rev-vdW-DF2 predicts that the CH3CH(CH3)OH adsorbate on Rh(111) precovered with acetylacetonate (acac) at an areal density of 1.9 nm⁻² (1.57 nm² cell, acac: acetylacetonate) has a net Bader charge of the adsorbate of 0.08 e, a ΔΦ_ads of -0.30 eV and a maximum harmonic vibrational wavenumber of the adsorbate of 3017 cm⁻¹. rev-vdW-DF2 predicts that Ru(cyclo[CH2CHCHCHCHCH])(CO)3 adsorbed on Al/Ru-terminated RuAl(110) (remark: a ligand is bound by another atom than usual) has a net Bader charge of the adsorbate of -2.67 e, a ΔΦ_ads at an area of 1.77 nm² per adsorbate of -0.16 eV and a maximum harmonic vibrational wavenumber of the adsorbate of 3083 cm⁻¹.